DFT results

According to r2SCAN, an Sn atom dissolved interstitially in amorphous WN (optimized from starting points in the largest free-volume pockets, avg. over sites) (remark: a learned potential made the glass) has a Bader charge of Sn at the transition state of the easiest hop of 0.74 e, a QTAIM atomic volume of Sn at the saddle point of the hop with the smallest migration barrier of 19.2 Å^3, a local magnetic moment of Sn at the transition state of the lowest-barrier jump of 0.0 μB and a dNN(Sn) at the saddle point of the lowest-barrier hop of 2.17 angstrom.

At the rev-vdW-DF2 level, a vdW heterojunction of 1L PtS₂ on 1L GaS with antiparallel AbbA-BaC stacking order (stacking written from the bottom layer up, anion sites capitalized, lattice mismatch fully accommodated by strain) (remark: not checked against measurements) shows a calculated bandgap energy of 1.4 eV.

According to ωB97M-V//ωB97X-D3(BJ), the gas-phase oxidative addition of SiH₄ to Ir(Me-amd)(CO)₂ to give IrH(Me-amd)(SiH₃)(CO)₂ (Me-amd: N,N'-dimethylacetamidinate) (remark: this method missed its lab check on activation energies) has an activation enthalpy ΔH‡ at 298 K for the singlet pathway from isolated reactants of 41.2 kJ/mol.

At the r2SCAN+rVV10 level, one N2 molecule in Al₂SiO₅ in non-crystalline form (at rest in the lowest-energy site of one cell, centered 2.71 Å from the nearest atom of the pristine glass, shortest contact N–Al 2.34 Å) (remark: a learned potential made the glass) shows a harmonic vibrational frequency of the guest's highest mode with the glass atoms frozen of 2490 cm^-1, a 2nd largest harmonic wavenumber of the guest species with the host immobilized of 260 cm^-1, a 3rd largest harmonic wavenumber of the guest species with the host immobilized of 240 cm^-1, an ω_harm of the guest (4th highest mode, fixed host) of 150 cm^-1, an ω_harm of the guest (5th highest mode, fixed host) of 100 cm^-1 and an ω_harm of the guest (6th highest mode, fixed host) of 70 cm^-1.